Computed values

Formula	Space group	Method	Remark	Result
Rb2TaI2Br4	Fmmm	hybrid DFT (HSE06)	-	theoretical minimum direct band gap 1.20 eV
BaV₆S₈	R3̄	hybrid DFT (HSE06)	-	theoretical minimum direct band gap 0.84 eV
U₂Pu₃O₁₀	C2/m	hybrid DFT (HSE06)	-	theoretical minimum direct band gap 0.91 eV
Pr₄Si₃S₁₂	R3c	hybrid DFT (HSE06)	4f levels left out	theoretical minimum direct band gap 2.99 eV
La₃YSe₆	R3̄	hybrid DFT (HSE06)	-	theoretical minimum direct band gap 3.23 eV; theoretical E_gap with SO coupling 3.07 eV; theoretical SOC-corrected minimum direct gap 3.10 eV
Ca₂CoWO₆	R3	hybrid DFT (HSE06)	-	theoretical minimum direct band gap 3.58 eV; theoretical E_gap with SO coupling 3.32 eV
cobalt phosphoselenide	Pmn2₁	hybrid DFT (HSE06)	-	theoretical minimum direct band gap 1.75 eV; theoretical E_gap with SO coupling 0.59 eV; theoretical SOC-corrected minimum direct gap 1.75 eV
CsSb2O4(PO4)	C2/m	hybrid DFT (HSE06)	-	theoretical minimum direct band gap 4.25 eV; theoretical E_gap with SO coupling 4.14 eV; theoretical SOC-corrected minimum direct gap 4.26 eV